DFT results

[ωB97X-D3(BJ)] vapor-phase ligand metathesis of RhCl(CO)2 with Ga(CH3)3 giving Rh(CH3)(CO)2 and Ga(CH3)2Cl: length of the newly formed Rh–C bond in the first product = 2.04 Å, Mayer's bond order for the new rhodium-carbon bond in the first-listed product = 0.86, partial atomic charge (Hirshfeld) on Rh in product 1 = 0.23 e, Ga–Cl internuclear separation for the new bond in the second-listed product = 2.17 Å, Ga–Cl Mayer bond order in the second product (new bond) = 1.04, Hirshfeld charge at the Ga center of the second product = 0.53 e
[ωB97X-D3(BJ)] the transition state of the gas-phase protolysis Rh(C2H4)2Cp + CH3C(O)OH → Rh(CH3C(O)O)(C2H4)2 + CpH, singlet path: r(Rh–C) for the bond being broken = 2.30 Å, Mayer bond order (MBO) of the Rh–C bond being broken = 0.75, r(H–O) for the bond being broken = 1.26 Å, Mayer bond order (MBO) of the H–O bond being broken = 0.42, Rh-O distance (forming bond) = 2.11 Å, Mayer bond order of the forming Rh-O bond = 0.36